Computed values

Task: estimate the r2SCAN+rVV10//rev-vdW-DF2 result for CoCl adsorbed on Co/Si-terminated CoSi(100) precovered with 3.4 N(CH3)2 per nm² (1.17 nm² cell) (remark: the same calculation in rev-vdW-DF2 missed its lab check on clean surfaces; the slab's lower magnetic state isn't used).
Answer: energy of formation from Co(s), HCl(g) and H2(g) -1.13 eV

Task: estimate the HSE06 on r2SCAN geometries result for an In atom (bonded to 5 O; 3.82 Å from the defect) at an O vacancy holding one H (charge +1; as H on metal; the missing O was bonded to 2 In and 1 Ga; nearest metals Ga at 2.0 Å, In at 2.3 Å, In at 2.7 Å, Zn at 3.7 Å and Ga at 3.8 Å) in amorphous oxide with a metal composition of In:Ga:Zn = 10:1:1 (remark: such values missed their lab check, which had only other elements; a learned potential made the glass).
Answer: C_Q (e²qQ/h) of ¹¹⁵In 249 MHz

Task: estimate the DD-PBE0 on r2SCAN geometries result for Al_i in amorphous GeSe (charge +3, Fermi level at mid-gap, mean over cells' lowest sites) (remark: not checked against measurements; a learned potential made the glass).
Answer: solution energy (atomic Al reference) -3.50 eV

Task: estimate the r2SCAN on HSE06 geometries result for the Hf_Zr–O_i pair in m-ZrO2 (charge -1, spin 1/2, about C1 symmetry, nucleus: O with 3 Zr at 2.05 to 2.16 Å, 2.51 Å from the atom with the most spin) (remark: this charge is never the stable one).
Answer: Voronoi spin population of the atom 0.039 electrons

Q: What does r2SCAN meta-GGA give for Au_Zn in zincblende ZnSe (charge -1, atom: Zn with 4 Se at 2.41 to 2.47 Å, 4.0 Å from the defect)?
A: The ground-state q_Bader(Zn) is 0.80 e and the change in Zn Bader charge relative to the perfect crystal is 0.00 e.

Task: estimate the HSE06 hybrid DFT result for Mn on Ga's site next to a vacancy of Ga in wurtzite GaN in P63mc (charge +2, spin 5/2, about Cs symmetry, nucleus: Ga with 4 N at 1.93 to 1.94 Å, 5.57 Å from the atom with the most spin, mean of 2 alike) (remark: a state with opposed spins is lower; the ground state is unsure).
Answer: nuclear quadrupole coupling constant (NQCC) of gallium-69 11.8 MHz, EFG asymmetry (V_xx − V_yy)/V_zz 0.32, Voronoi spin population of the atom -0.004 electrons, s contribution to the site's PAW-sphere spin magnetisation -0.006 electrons, p-projected spin magnetization within the atom's PAW sphere -0.011 electrons and d-projected spin magnetization within the atom's PAW sphere 0.010 electrons

Task: estimate the DD-PBE0 on HSE06 geometries result for the Li_Zn–W_In pair in InGaZnO4 (indium gallium zinc oxide) in P2/m (Ga and Zn ordered in rows, charge 0, spin 1, on the In site with 6 O at a mean 2.19 Å, about C1 symmetry, nucleus: W with 6 O at 1.98 to 2.13 Å, part of the defect and with the most spin) (remark: transition-metal guests' couplings missed their lab check; sensitive to the k-mesh; rough, as it's sensitive to the k-mesh; the orbital term is left out, and may be large; the isotropic part lacks core polarization).
Answer: dipolar hyperfine constant T(¹⁸³W) (A∥ = A_iso + 2T) 16.6 MHz

Task: estimate the binary-encounter-Bethe (BEB) theory on G0W0 levels//ωB97X-D3(BJ) result for gaseous ZnF2 (name: zinc difluoride) (remark: not checked against measurements).
Answer: electron impact energy at maximum σ_ion 126 eV

Task: estimate the r2SCAN+rVV10 + harmonic transition-state theory on rescaled r2SCAN geometries and vibrations result for H_i diffusion in Ta4N3 (tantalum nitride) in I4/mmm (no tunneling, in the slowest direction, along [001]) (remark: not checked against measurements).
Answer: log₁₀ D (D in m²/s) at 100 °C -50.8, log₁₀ D (D in m²/s) at 400 °C -30.6, log₁₀ D (D in m²/s) at 800 °C -21.3, diffusion E_a (local Arrhenius slope, 400 °C) 3.35 eV and log₁₀ of the diffusivity prefactor in m²/s at 400 °C -5.5

Task: estimate the HISS result for a Si vacancy near the interface of Si2N2O on Si(001) (3.5 Å into the Si from interface 1) (remark: one site in one model; one charge is only metastable; a nearby site is lower; a lower state of another sort isn't counted; a broken-symmetry spin state; the same calculation in HSE06 missed its lab check).
Answer: thermodynamic transition level ε(+2/+1) relative to the Si valence band maximum -0.19 eV and thermodynamic transition level ε(-1/-2) relative to the Si valence band maximum 1.47 eV

Q: What does HSE06 on r2SCAN geometries give for an In atom (bonded to 6 O; 2.40 Å from the defect) at interstitial H (charge +1; as a hydroxyl; nearest metals In at 2.4 Å, In at 2.4 Å, In at 2.7 Å, Ga at 2.7 Å and Ga at 2.9 Å) in a-InGaO (In:Ga = 2:1) (remark: such values missed their lab check, which had only other elements; a learned potential made the glass)?
A: The C_Q (e²qQ/h) of ¹¹⁵In is 215 MHz.

Task: estimate the r2SCAN on HSE06 geometries result for the Li_Zn–V_Zn pair in wurtzite ZnO in P6_3mc (charge -1, spin 1, about C1 symmetry, nucleus: Zn with 4 O at 1.95 to 1.97 Å, 1.97 Å from the atom with the most spin, the lower in isotropic coupling's size of 2 such).
Answer: zinc-67 nuclear quadrupole coupling constant (NQCC) 6.29 MHz and Voronoi spin population of the atom 0.015 electrons

Q: What does HISS give for an O vacancy with added N near the interface of SiO2 on the (001) surface of Si (model 3) (0.4 Å into the amorphous SiO2 from interface 1) (remark: one site in one model; the defect moves or rebonds away from this site; not checked against measurements)?
A: The energy released on binding a free N atom, with the defect in charge state +1 both before and after is 9.58 eV, the nitrogen binding energy referenced to the free atom for a Fermi level at the silicon valence band edge (positive when bound) is 7.23 eV and the binding energy relative to an isolated N atom with the Fermi level at Si midgap (positive = bound) is 6.52 eV.

Task: estimate the HSE06 hybrid DFT result for Ta on Se's site in free-standing monolayer 2H-WSe2 (remark: not checked against measurements).
Answer: E_f^0 (bcc Ta and solid Se references) 5.02 eV

Task: estimate the PBEsol ΔSCF on r2SCAN+rVV10 geometries result for an F atom (bonded to 3 Ti of the surface; one of 2 alike) of reacted hexafluoroacetylacetone (enol) (split into C5HF4O2 (on Ti), 2 × F (on Ti) and H (on Ti)) on bare Ti(0001) (coverage 0.84 per nm²) (remark: its lab check passed, but had no case like this; other products may be lower).
Answer: F 1s binding energy (referenced to the Fermi level, calibrated to one measured line) 685.85 eV

Q: What does r2SCAN+rVV10 on rev-vdW-DF2 geometries give for an ordered monolayer of the amine C4H11N (R-NH2 → RNH2*, R = butyl) on clean Pt(111) single-crystal surface (5 molecules per nm², 1 per cell) (remark: this kind of calculation missed its lab check; such changes were mostly too negative)?
A: The WF shift vs. uncoated substrate is -3.71 eV.

Task: estimate the r2SCAN+rVV10 result for polar orthorhombic HfO2 (space group 29) with cation-site Gd at 6.25% and compensating O vacancies on 1.56% of the O sublattice ((111) film at +2% biaxial strain, one quasi-random Hf30Gd2O63 cell, uniform polarization reversal through the tetragonal structure) (remark: this method missed its lab check; the tetragonal structure is no minimum here, so the path may pass by others; real films switch at far lower fields).
Answer: E_c (intrinsic, max. path slope, forward) 10.3 MV/cm and intrinsic coercive field from the maximum slope of the switching path, backward 10.2 MV/cm

Task: estimate the rev-vdW-DF2 result for solid Ho(C12H19N2)3 (C12H19N2 has SMILES CC(C)N=C(C#CC1CC1)[N-]C(C)C) (molecular crystal, space group P-1, 2 formula units per primitive cell, an ordered model of a disordered crystal).
Answer: mass density 1.331 g/cm^3

Task: estimate the r2SCAN meta-GGA result for HfSi2 (hafnium silicide) in Cmcm (C49 structure, axes c < a < b, in tension along [010], other stresses relaxed).
Answer: smallest Christoffel matrix eigenvalue ρv² over all directions at 17.5% tensile strain 22.3 GPa

Q: What does HSE06 ΔSCF on r2SCAN+rVV10 geometries give for a surface O atom (bonded to H and Ge, and to Zn of the adsorbate; 0.1 Å below the adsorbate-free surface's top heavy atom) beside the adsorbed product of the step O-H* + ZnEt2 → O-ZnEt* + C2H6 on dimerized Ge(100) (2×1) fully covered by OH/H pairs, one per dimer, with the OH groups in line along one side of the row (coverage 0.78 per nm²) (remark: its lab check passed, but had no case like this; the product may have lower forms)?
A: The O 1s binding energy (referenced to the vacuum level of the adsorbate-free surface, calibrated to one measured line) is 536.57 eV.

Q: What does harmonic transition-state theory on rev-vdW-DF2 give for the reaction Al(C2H5)3* → Al(C2H5)2* + C2H5* on Al-terminated Al3Ti(110) precovered with 17.9 Ti per nm² (1.4 nm² cell) (remark: this method missed its lab check on clean surfaces' barriers; the program warned about an electronic state; an adsorbed state may be short-lived; it may split as it lands; no saddle, and the path may rise further; may be too fast, as any rise to the separated fragments isn't counted)?
A: The decadic logarithm of the forward rate coefficient in s⁻¹ at 200 °C is 12.5, the decadic logarithm of the forward rate coefficient in s⁻¹ at 300 °C is 12.5 and the decadic logarithm of the forward rate coefficient in s⁻¹ at 400 °C is 12.5.

Q: What does r2SCAN meta-GGA give for Si_Al in sapphire (Al2O3) (net spin 0 μB at charge +1 and 1 μB at charge 0) (remark: one charge is never the lowest (negative U); such energies were too low in their lab check)?
A: The vertical excitation energy from the defect level to the CBM, initial charge state 0 is 3.20 eV and the classical (Franck-Condon) emission energy for radiative hole capture at charge 0 is 3.95 eV.

Task: estimate the HSE06 on r2SCAN+rVV10 geometries result for ZrO2:Al (monoclinic P21/c, 12.5 cat.% Al, compensating V_O at 3.12% of O sites, dopants sequentially filling adjacent cation planes ⊥ polar-phase c axis) (stress-free, Zr28Al4O62 cell) (remark: not checked against measurements; the polar phase is strongly distorted; the monoclinic phase is strongly distorted).
Answer: ΔE_HOMO relative to the polar Pca2_1 phase, aligned at the anions -0.12 eV and CBM relative to the polar Pca21 phase's CBM, anion-aligned 0.03 eV

Q: What does binary-encounter-Bethe (BEB) theory on G0W0 levels//ωB97X-D3(BJ) give for gaseous IrMeF (name: fluoro(methyl)iridium) (remark: not checked against measurements; a ground state's spin is unsure)?
A: The total electron-impact ionization cross section at 70 eV is 11.1 Å², the total electron-impact ionization cross section at 100 eV is 11.0 Å², the total electron-impact ionization cross section at 200 eV is 9.04 Å², the total electron-impact ionization cross section at 500 eV is 5.50 Å² and the total electron-impact ionization cross section at 1000 eV is 3.38 Å².

Q: What does binary-encounter-Bethe (BEB) theory on G0W0 levels//ωB97X-D3(BJ) give for gaseous Ga(O2CH) (name: (formato)gallium) (remark: not checked against measurements)?
A: The total electron-impact ionization cross section at 10 eV is 0.0617 Å², the total electron-impact ionization cross section at 12 eV is 0.397 Å², the total electron-impact ionization cross section at 15 eV is 1.20 Å², the total electron-impact ionization cross section at 20 eV is 2.81 Å², the total electron-impact ionization cross section at 30 eV is 5.24 Å² and the total electron-impact ionization cross section at 50 eV is 7.58 Å².

Q: What does RPBE give for a periodically ordered alloy containing 1 Mn_Ga per 8 Ga lattice sites in GaAs (gallium arsenide) in F-43m (neutral Ga7MnAs8 cell of symmetry F-43m)?
A: The average lattice constant a (per host unit cell) is 5.803 Å.

Q: What does GGA-PBEsol give for Co diffusion along the (11-21)[1-100] symmetric tilt grain boundary in hcp Ru (remark: the same calculation in r2SCAN missed its lab check)?
A: The migration energy of the substitutional cobalt–ruthenium vacancy complex along [1-100] is 1.63 eV and the migration energy of the substitutional cobalt–ruthenium vacancy complex along [11-2-6] is 1.63 eV.

Q: What does binary-encounter-Bethe (BEB) theory on G0W0 levels//ωB97X-D3(BJ) give for gaseous Si(SiCl3)Cl2 (name: dichloro(trichlorosilyl)silicon) (remark: not checked against measurements)?
A: The total electron-impact ionization cross section at 70 eV is 22.5 Å², the total electron-impact ionization cross section at 100 eV is 21.4 Å², the total electron-impact ionization cross section at 200 eV is 16.2 Å², the total electron-impact ionization cross section at 500 eV is 9.19 Å² and the total electron-impact ionization cross section at 1000 eV is 5.48 Å².

Q: What does harmonic transition-state theory on r2SCAN+rVV10//rev-vdW-DF2 give for the reaction HfCpNCl* + H* → HfCpN* + HCl* on Hf/N-terminated HfN(100) (remark: the same calculation in rev-vdW-DF2 missed its lab check on barriers; only an estimate, as no saddle converged; a reactant or product has no intact minimum)?
A: The log10(k_f/s⁻¹) at 200 °C, per site at unit coverages is -30.3, the log10(k_f/s⁻¹) at 300 °C, per site at unit coverages is -22.7 and the log10(k_f/s⁻¹) at 400 °C, per site at unit coverages is -17.4.

Task: estimate the HSE06-D3(BJ)//r2SCAN+rVV10 result for the reaction C (second layer) + Si (top layer) → C (top layer) + Si (second layer) (direct exchange between the top two layers; the two bonded atoms swap places directly, with no adatom or vacancy to help) on clean Si(001)-(2×1) (2.36 nm² cell) (remark: not checked against measurements; a bare dimer is flat rather than buckled in some state; a structure isn't fully relaxed; its electronic state is in doubt; the reference surface relaxed to a lower form).
Answer: energy barrier from a local minimum to a saddle point, largest along the path 2.01 eV and reverse activation barrier, largest minimum-to-saddle rise 2.49 eV

Task: estimate the DD-PBE0 on HSE06 geometries result for the Te_Si–Zn_Si pair in diamond cubic Si (charge +1, spin 1/2, about Cs symmetry, nucleus: Si with 4 Si at 2.35 to 2.36 Å, 3.79 Å from the atom with the most spin, mean of 2 alike) (remark: probably depends on the cell's size).
Answer: Voronoi spin population of the atom 0.018 electrons

Q: What does PBEsol ΔSCF on r2SCAN+rVV10 geometries give for a C atom (bonded to 3 H and N) of intact adsorbed HNEtMe on uncovered (110) face of molybdenum (coverage 0.89 per nm²) (remark: its lab check passed, but had no case like this)?
A: The C 1s binding energy (referenced to the Fermi level, calibrated to one measured line) is 285.73 eV.